Calculated properties

| Compound | Space group | Method | Result | measured |
|---|---|---|---|---|
| Ca<sub>3</sub>FeO<sub>5</sub> | P6<sub>3</sub>/mmc, #194 | r²SCAN | energy gain ΔE of the lowest spin order identified, collinear or noncollinear, vs. the candidate's own order 6.6 meV per magnetic atom; energy gain of noncollinear order at fixed geometry 8.6 meV per magnetic atom; angle between moments on the nearest non-collinearly aligned neighbours 120 degrees; energy lowering from the most stable collinear to a non-collinear spin structure 6.6 meV per magnetic atom; energy gain of noncoplanar order over the lowest coplanar or collinear state 0.0 meV per magnetic atom; net magnetization μ₀M with unconstrained spin directions 0.00 T | - |
| In<sub>2</sub>S<sub>3</sub> | R3m, #160 | r2SCAN+rVV10 | formation enthalpy -0.75 eV per atom | In2S3 (SOL-A): formation enthalpy -0.737 eV/atom (298 K) |